Calculated properties

Crystal & Space group & Functional & Remark & Relative energy E_rel (reference: I41md structure) [meV/atom] \\
\hline
tantalum arsenide & F-43m & SCAN & doubtful: it includes the strain energy of another functional's geometry & 1101 \\
niobium arsenide & P63/mmc & PW91 & doubtful: it includes the strain energy of another functional's geometry & 56.62 \\
niobium phosphide & P-6m2 & DFT-LDA & doubtful: it includes the strain energy of another functional's geometry & 10.48 \\